Computed values

PBE+U predicts that SrCoF6 (#166) has a calculated minimum direct band gap of 1.58 eV.
HSEsol gives RbLiZn3S4 (#160) a calculated minimum direct band gap of 2.96 eV, a calculated density of 3.79 g/cm³ and an energy above the convex hull of competing phases of 55 meV atom⁻¹.